Simulation summary

We ran r²SCAN+rVV10 on single layer PbGeTe2 of SnS type (upper: Ge and Te, lower: Pb and Te) (uniform polarization reversal at fixed lattice) (remark: not checked against measurements) and found that its polarization switching barrier is 92.77 meV per 4-atom cell.